Computed values

[DD-PBE0 on HSE06 geometries] cubic Y2O3 (Ia-3), Ca on Y's site next to a vacancy of O, charge 0, spin 1/2, on the Y site with 6 O at a mean 2.28 Å, about C1 symmetry, nucleus: O with 4 Y at 2.23 to 2.30 Å, 2.23 Å from the atom with the most spin: isotropic part of the ¹⁷O hyperfine tensor = -8.02 MHz, axial component of the ¹⁷O hyperfine tensor, (A∥ − A_iso)/2 = -1.61 MHz, quadrupolar coupling constant χ of oxygen-17 = -0.82 MHz, net unpaired spin inside the atomic Voronoi polyhedron = 0.010 electrons
[r²SCAN+rVV10] Si DB backed by three O atoms near the Si(001)/SiO2 interface, 3.1 Å into the amorphous SiO2 from interface 1, total charge 0, reaction: Si-Cl + H2O → Si-OH + HCl (remark: one path at one site in one model; the products have a lower arrangement; not checked against measurements): final-state energy relative to the isolated neutral passivated site and gas-phase H2O = -0.57 eV
[harmonic transition-state theory on RPBE//rev-vdW-DF2] dissociation of adsorbed CH3CH2OH into adsorbed CH3CH2O and H on PF3-precovered Ru(0001) (2.9 PF3 per nm²), 1.02 nm² cell: log10 kf(200 °C) in s⁻¹ = 5.9, log10 kf(300 °C) in s⁻¹ = 7.2, log10 kf(400 °C) in s⁻¹ = 8.1, log10(k_rev/s⁻¹) at 300 °C, per site at unit coverages = 3.3
[PBE0-D3(BJ)/SMD//B3LYP-D4] the aqueous cleavage of the Si-N bond of SiF3-NHSi(OH)3 (a cluster model of silicon nitride) by H3PO4, 3 further explicit waters, etchant at 1 mol/L, associative path (remark: this method missed its lab check): ΔG of the reactant complex vs. separated reactants (25 °C) = 16.7 kJ/mol, G(first intermediate, adduct) − G(separated reactants) at 25 °C = -1.5 kJ/mol, Gibbs energy ΔG of transition state 2 (transfer of hydrogen) relative to the infinitely separated reactants at 25 °C = 23.8 kJ/mol, Gibbs free energy of the second intermediate (adduct) relative to the separated reactants at 25 °C = -18.5 kJ/mol, free-energy change at 25 °C on going from the isolated reactants to the third transition state (formation of the Si-O bond) = 8.9 kJ/mol, Gibbs free energy of the third intermediate (adduct) relative to the separated reactants at 25 °C = -25.6 kJ/mol
[r²SCAN+rVV10//rev-vdW-DF2] reaction Co(EtCp)2(g) + 2 SiCl4(g) + 9 H2(g) → CoSi2(s) + 7 C2H4(g) + 8 HCl(g) (remark: this method missed its lab check, putting depositions too far uphill): ΔEel for the reaction = 7.03 eV, Gibbs free energy of reaction at 200 °C and 1 bar partial pressure of each gas = 4.32 eV, Gibbs free energy of reaction at 300 °C and 1 bar partial pressure of each gas = 3.64 eV, Gibbs free energy of reaction at 400 °C and 1 bar partial pressure of each gas = 3.00 eV
[HSE06 on r²SCAN geometries] amorphous In-Ga-Zn-O (In:Ga:Zn = 10:1:1), O atom (bonded to 4 In; 2.99 Å from the defect) at an O vacancy (charge 0; the missing O was bonded to 4 In; nearest metals In at 1.8 Å, In at 2.0 Å, In at 2.4 Å, In at 2.7 Å and In at 3.9 Å) (remark: such values missed their lab check; a learned potential made the glass): C_Q (e²qQ/h) of ¹⁷O = 1.89 MHz
[LC-ωPBE-D3(BJ)/SMD//B3LYP-D4] aqueous-phase Zr–O bond scission in the ZrO2 cluster model Zr(OH)3-OZr(OH)3 by CH3COOH, 3 further explicit waters, etchant at 1 mol/L, an alternative to the lowest path found, a path on which the metal first binds the new group (remark: this method missed its lab check; the metal has fewer neighbors than in many solids, so may react far more easily than its film; the metal may hold too few waters; ωB97M-V's barriers on metals are below measured ones; forms with a further bridge, which can be much lower, were left out): ΔG‡ at 25 °C (maximum rise in G from the reactants or any prior minimum) = 48.4 kJ/mol
[HSE06 + transition-state theory with a kT/h prefactor] O vacancy near the interface of SiO2 on the polar faces of GaN, 1.1 Å into the amorphous SiO2 from interface 2, the N face, (000-1), of GaN against SiO2, total charge 0, reaction: Si-Si + H2 → Si-H + H-Si (remark: one path at one site in one model; not checked against measurements): log₁₀ of the forward reaction rate (s⁻¹) including zero-point energy at 125 °C = -19.8, log₁₀ of the forward reaction rate (s⁻¹) including zero-point energy at 400 °C = -6.2, log10 of the reverse-reaction rate per second with zero-point vibrational energy correction, 125 °C = -9.1, log10 of the reverse-reaction rate per second with zero-point vibrational energy correction, 400 °C = 0.1
[r²SCAN+rVV10] free-standing Hf0.5Zr0.5O2 slab (parent phase: polar orthorhombic Pca21, orientation: (101), cation layers: 8), polar axis c, Hf and Zr in alternate planes, with 1 × (3 O replaced by 2 N) on each face per 37 Å² cell, faces named by its polarization as cut (remark: not checked against measurements; the film left that phase as it relaxed, and what it became depends on the search): average interatomic distance from N to its 4 cation neighbours inside the film = 2.15 Å, mean Bader charge on N with 4 cation neighbors, film interior = -1.66 e
[DFT (LDA)] Ga-doped tetragonal (P42/nmc) ZrO2 with Ga on 6.25% of cation sites and compensating vacancies on 1.56% of O sites, clamped to the polar phase's (111) plane at 0% biaxial strain, in its own lowest orientation, one quasi-random Zr30Ga2O63 cell (remark: the same calculation in r2SCAN+rVV10 missed its lab check): energy relative to the polar orthorhombic Pca2_1 film = -16.2 meV per formula unit
[r²SCAN+rVV10] cation–anion codoped Pca2₁ ZrO2 (La on 6.25% of cation sites, F on 3.12% of anion sites), stress-free, one quasi-random Zr30La2O62F2 cell, uniform polarization reversal with the polar and spacer layers swapping roles: cell volume per cation at the saddle point = 34.90 Å3, theoretical E_gap (at the transition state) = 4.58 eV
[r²SCAN+rVV10] orthorhombic germanium monoselenide, Bi_Ge center: minimum Bi–Se interatomic distance in charge state +1 = 2.73 Å, off-center distance of the Bi dopant, charge state +1 = 0.18 Å, minimum Bi–Se interatomic distance in charge state -1 = 2.79 Å, off-center distance of the Bi dopant, charge state -1 = 0.86 Å